{"compound": "five-layered modulated Ni2MnGa martensite", "space_group": "C2/m", "method": "DFT (r2SCAN)", "occupation n_4p per Ga atom": 2.8, "centre of gravity of the occupied Ga 4p states with respect to the Fermi energy [eV]": -4.04}